{"compound": "Cl2 Cu2 P2 W1", "system": "Ta atom occupying a W lattice site in a sheet, 1 in 4", "method": "PET-OMat-S (machine-learned potential)", "ΔE_sub [eV]": -1.09}
{"compound": "Bi2 Ca1 Mg2", "space_group": "P-3m1, trigonal", "system": "Sb atom occupying a Bi lattice site, 1 in 12", "method": "r²SCAN", "ΔE_sub [eV]": -0.43}